Calculated properties

Crystal; System; Functional; Remark; Result
CH2CH2OH on Mo(110) with 10.7 preadsorbed F atoms per nm²; A = 1.12 nm²; RPBE//rev-vdW-DF2; "the same calculation in rev-vdW-DF2 missed its lab check on clean surfaces; the layer has a lower arrangement that the search missed"; "ΔE_f (vs. CH4(g), H2O(g), H2(g)) 2.19 eV; adsorption energy difference from the bare surface (positive if weaker) 0.00 eV"
CH2CHCHCH adsorbed on Rh(111); -; r2SCAN+rVV10//rev-vdW-DF2; "the same calculation in rev-vdW-DF2 missed its lab check; the slab's lower magnetic state isn't used"; ΔE_f [CH4(g)/H2(g) reference] 3.12 eV
CH3C(C)CH adsorbate on the Al/Sc-terminated Al3Sc(111) facet; -; optB88-vdW//rev-vdW-DF2; the same calculation in rev-vdW-DF2 missed its lab check; ΔE_f [CH4(g)/H2(g) reference] 3.90 eV
CHOH adsorbate on the Al/Ni-terminated NiAl(110) facet; -; RPBE//rev-vdW-DF2; the same calculation in rev-vdW-DF2 missed its lab check; ΔE_f (vs. CH4(g), H2O(g), H2(g)) 2.69 eV
HfH adsorbate on the Hf/N-terminated HfN(100) facet; -; rev-vdW-DF2; this method missed its lab check; ΔE_f vs. Hf(s) and H2(g) 1.25 eV
CHCHCHCCCHO adsorbed on the Ru(10-11) surface; -; rev-vdW-DF2; this method missed its lab check; ΔE_f (vs. CH4(g), H2O(g), H2(g)) 4.76 eV
O-site F dopant in low-density a-InGaZnO4 (4.75 g/cc); O site coordinated by one Ga (1.88 Å), one Zn (2.01 Å) and two In (2.26, 2.45 Å) in the pristine host, Fermi level at CBM, relative to ½F2 and ½O2; DFT-HSE06; "a learned potential made the glass; not checked against measurements; one site in one model"; "E^f (q = +1) -0.64 eV; E^f (q = -1) -0.56 eV"
N_O in amorphous In-Zn oxide (In:Zn = 2:1); in place of an O atom that had three In neighbors at 2.04, 2.05 and 2.11 Å, Fermi level at the bottom of the conduction band, with 1/2 N2 and 1/2 O2 as references; HISS; "a learned potential made the glass; not checked against measurements, and a related check on crystals missed; one site in one model"; E^f (q = -1) 4.04 eV
interstitial H near the SiO2/Si0.5Ge0.5(001) interface, with the Si0.5Ge0.5 strained to Si; 5.6 Å into the amorphous SiO2 from interface 1, bonded to 1 O at charge +1, bonded to 1 Si at charge -1, Fermi level at the VBM of Si0.5Ge0.5, against H2 molecules; HISS; "one site in one model; its depth differs with its charge; not checked against measurements"; defect formation energy E_f for q = -1 2.57 eV
peroxo species hosting self-trapped holes (charge state +2) in amorphous In-Ga-Zn-O (cation composition 1:1:4); mean over sites at the VBM, electron chemical potential at the CBM, referenced to the defect-free host film; DFT-r2SCAN; "a learned potential made the glass; not checked against measurements, and a related check on crystals missed"; E^f (q = +2) 3.03 eV
V_O in a-In-Ga-Zn-O (In:Ga:Zn = 4:1:1); mean over sites, E_F = E_c, versus ½O2; DFT-HSE06; "a learned potential made the glass; not checked against measurements; some of its traps are shallow in r2SCAN, and may ionise in a larger cell"; E^f (q = 0) 3.44 eV
Cl on O's site in amorphous In-Ga-Zn oxide (In:Ga:Zn = 1:1:2); at an O site originally bonded to Zn at 1.94 Å, Zn at 2.00 Å, In at 2.12 Å, Ga at 2.14 Å, Fermi level at the conduction band minimum, against ½Cl2 and ½O2; DFT-HSE06; "a learned potential made the glass; not checked against measurements; one site in one model; includes a lasting rearrangement of the glass"; E^f (q = -1) 3.30 eV
CH2 adsorbed on Ni-terminated δ-Ni2Si(100) (axes b < a < c); -; RPBE//rev-vdW-DF2; the same calculation in rev-vdW-DF2 missed its lab check; ΔE_f [CH4(g)/H2(g) reference] 1.38 eV
interstitial N2 molecule in 2:1:2 amorphous In-Ga-Zn oxide (ratio In:Ga:Zn); next to a cavity, relaxed structure at charge 0: N2 molecule bound to Zn through one N at 2.41 Å, other N not metal-bound, E_F at CBM, vs. N2(g); DFT-HSE06; "a learned potential made the glass; not checked against measurements; without dispersion; one site in one model"; E^f (q = 0) 1.49 eV
hydrogen interstitial near the heterointerface of an amorphous Al2O3 film on amorphous InGa3Zn2O8; 3.0 Å from interface 2 in a-InGa3Zn2O8, bonded to 1 O for q = +1 and to 1 Ga + 1 In for q = -1, E_F at the VBM of a-InGa3Zn2O8, relative to H2 molecules; DFT-r2SCAN; "one site in one model; not converged with the cell's size; not checked against measurements"; defect formation energy E_f for q = -1 3.44 eV
CH2C(CH)O adsorbed on the Ir(111) surface; -; optB88-vdW//rev-vdW-DF2; the same calculation in rev-vdW-DF2 missed its lab check; ΔE_f (vs. CH4(g), H2O(g), H2(g)) 3.20 eV